WMnGaC [P-6m2] by r2SCAN → density of states within about 0.2 eV of the Fermi energy 0.526 states/eV per atom, spin polarisation in the vicinity of the Fermi level -5.86 %, largest atomic spin magnetic moment 2.774 μ_B